Simulation summary

free-standing (100)-cut slab of Pbca TiO2 (brookite) containing 6 layers of metal atoms, indexed on a 9.2 × 5.4 × 5.1 Å cell, with 1 × (O added as a peroxide) on each face per 28 Å² cell by HSE06 on r2SCAN+rVV10 geometries (remark: not checked against measurements; these methods wrongly put other TiO2 phases below rutile) -> E − E(bulk P42/mnm rutile + free O2) at 0 K 352.8 meV per cation, energy of the parent bulk crystal relative to bulk rutile (P42/mnm) -41.7 meV per cation